DFT results

optPBE-vdW gives Nb3HfV2GeSi2 (space group Amm2) a magnetic moment of 0.19 μ_B/atom. HSE06 gives Be at the B position (BeB) in BS4SrY (space group P21/m, no. 11) (1/4 substitution) a calculated widest DOS gap near the Fermi level E_F of 2.243 eV and a calculated HOMO-LUMO energy gap ΔE_HL of 0.000 eV. GGA-PBEsol predicts that the (101) surface of Ba2LaRh (space group P4/nmm) (4.0 Å film) has a surface energy σ of 0.64 J m⁻². vdW-DF-C09 gives InTe (space group Fm-3m, no. 225) a DOS near E_F (about ±0.4 eV) of 0.450 states/eV per atom. rev-vdW-DF2 predicts that Al4Nb2Y (space group I4/mmm, no. 139) has a DOS near E_F (about ±0.4 eV) of 0.609 states/eV per atom. r2SCAN+rVV10 predicts that BFeIr (space group Fdd2, no. 43) has a magnetic moment of 0.97 μ_B/atom. HSE06 predicts that Pb at the Sb position (PbSb) in LaMg8Sb6 (space group R-3, no. 148) (1/12 substitution) (remark: doubtful: it includes the strain energy of another functional's geometry) has a substitution energy E_sub of 0.83 eV. HISS predicts that V5RuSi2 (space group P-4m2) has a DOS near E_F (about ±0.4 eV) of 0.353 states/eV per atom. r²SCAN predicts that MgCd3HgTe5 (space group R3m) has a lattice constant a of 4.631 angstrom and a lattice constant c of 56.56 angstrom. HSE06 predicts that GeNi(001) (space group P4/nmm, no. 129) (slab thickness = 4.8 Å) (remark: doubtful: it includes the strain energy of another functional's geometry) has a surface energy σ of 1.15 J m⁻². HSE06 gives a neutral Bi vacancy defect (VBi) in BiPt2Sb (space group P-6m2, no. 187) (32-atom host supercell, chemical potentials taken from the elemental phases) (remark: doubtful: it includes the strain energy of another functional's geometry) a formation energy E_f of 2.05 eV. HSE06 gives Bi substituting for Sb in Sc2SbO2 (space group I4/mmm) (1 in 5) a substitution energy E_sub of 0.12 eV. GGA-PBEsol predicts that CoFe2Ni(110) (space group Pmmm, no. 47) (slab thickness = 4.0 Å) has a surface energy σ of 2.42 J m⁻². HSE06 gives Ca2O3Sr(10-10) (space group P-3m1, no. 164) (slab thickness = 9.0 Å) a mean nearest-neighbour distance of 2.235 angstrom, a film thickness t from the outermost nuclear positions of 7.500 angstrom and a smallest interatomic separation of 2.133 angstrom. r²SCAN gives Ta at the Ti position (TaTi) in tetragonal O4TiZn2 (1/4 substitution) a total spin magnetic moment of the cell of 1 Bohr magnetons and a maximum local spin moment of 0.349 Bohr magnetons. HLE16 predicts that Al2GaP2Sb (space group I-4m2, no. 119) has a calculated smallest direct gap of 1.656 eV.